{"formula": "Hf6CoGa2", "sg": "P-62m", "case": "Mo substituting for Hf (13-fold site), 5.56% Mo", "xc": "optB88-vdW", "DOS within ~0.4 eV of E_F [states/eV per atom]": 0.930}
{"formula": "2H-TaS2", "case": "O at the S position (O_{S}), substitution level 1/16", "xc": "rVV10", "energy of substitution [eV]": -1.8}
{"formula": "triclinic TaBiO4", "case": "Nb at the Bi position (Nb_{Bi}) (site 1 of 2), substitution level 1/4", "xc": "PBEsol+DMFT", "maximum PM-phase persistent d-shell moment [μB]": 1.824, "largest instantaneous d-electron local moment [μB]": 2.083}
{"formula": "MoNa2F6", "sg": "#162", "xc": "r2SCAN+D3(BJ)-ATM", "calculated largest energy gap near the Fermi level [eV]": 4.072, "calculated E_LUMO − E_HOMO [eV]": 0.585}
{"formula": "Cu4AgGd", "sg": "#216", "case": "neutral Ag-on-Cu antisite (Ag_{Cu}), 24-atom supercell, referenced to the pure elements", "xc": "PET-OMat-S (machine-learned potential)", "defect formation energy [eV]": 0.2}
{"formula": "Ga3Co4Hf2(110)", "sg": "#12", "case": "film 11.1 angstroms in thickness", "xc": "HSE", "DOS within ~0.2 eV of E_F [states/eV per atom]": 0.248, "spin polarization near the Fermi level [%]": 27.57, "maximum site-projected spin moment [μB]": 1.854}
{"formula": "InTiZr2", "sg": "#123", "xc": "r²SCAN", "lattice constant a [Å]": 4.383, "lattice parameter c [Å]": 4.346}
{"formula": "SnAl4Ag3Ba2", "sg": "#115", "case": "neutral vacancy on the Al sublattice (V_{Al}) (site 1 of 3), 30-atom supercell, referenced to the pure elements", "xc": "GGA-PBEsol", "remark": "doubtful: it relaxed to a cell whose proportions differ from the given one's by over 8%", "defect formation energy [eV]": 1.1}